{"formula": "monoclinic Li₂Mn₄FeAlO₈", "sg": "Cc, #9", "xc": "r²SCAN+U, by a search for non-collinear orders", "net moment μ_net with unconstrained spin directions [μB per formula unit]": 0.00}
{"formula": "trigonal Ni₉N", "sg": "P312, #149", "xc": "r²SCAN", "remark": "the magnetic order is undecided", "magnetic moment per atom [μ_B/atom]": 0.43}
{"formula": "orthorhombic CsCuFe₂Se₃S", "sg": "Imm2, #44", "xc": "r²SCAN", "magnetic moment per atom [μ_B/atom]": 0.00}
{"formula": "triclinic NiIrO₃", "sg": "P1̄, #2", "xc": "r²SCAN+U", "formation energy [eV/atom]": -0.99}